First-principles data

With HSE06 hybrid DFT, we obtain for a defect pair of hydrogen in an interstitial position and interstitial oxygen in monoclinic zirconium dioxide (space group P21/c, #14) (charge 0, spin 1/2, about C1 symmetry, nucleus: Zr with 7 O at 2.04 to 2.30 Å, 2.22 Å from the atom with the most spin) (remark: this charge is never the stable one) a ⁹¹Zr quadrupole coupling constant CQ of -35.0 MHz, a nuclear quadrupole coupling asymmetry η of 0.18, a Voronoi spin population of the atom of -0.011 electrons, a s-orbital spin population in the atom's PAW sphere of -0.002 electrons, a PAW-sphere p spin population of the atom of -0.001 electrons and a Nd↑ − Nd↓ in the atom's PAW sphere of -0.008 electrons.

With PBEsol on HSE06 geometries, we obtain for an oxygen–zirconium divacancy in HZO (HfZrO4) (space group Pc, #7) (polar orthorhombic phase, Hf and Zr in alternate (001) planes, charge -1, spin 1/2, on the O site with 1 Hf and 2 Zr at a mean 2.11 Å, about C1 symmetry, nucleus: Zr with 8 O at 2.04 to 2.73 Å, 2.73 Å from the atom with the most spin) (remark: this charge is never the stable one) a ⁹¹Zr quadrupole coupling constant CQ of -22.3 MHz and a Voronoi spin population of the atom of -0.007 electrons.